Simulation summary

Task: estimate the mBJ result for a neutral Na vacancy in NaH [Fm-3m] (54-atom cell).
Answer: net spin moment of the cell 1 μB and largest spin moment on one atom 0.067 μB